## TiZrS3Se [P3m1], Lu substituting for Zr, 1 in 4
rev-vdW-DF2 results
remark: doubtful
ΔE_sub: 0.32 eV

## Mo2W3Ta [No. 8], substitutional Zr impurity at the Ta site (Zr_Ta), 16.7% Zr doping
DFT-PBEsol results
remark: doubtful: the average over energy may be far from the value at the Fermi level itself, and can even change the other way
density of states within about 0.4 eV of the Fermi energy: 0.466 states/eV per atom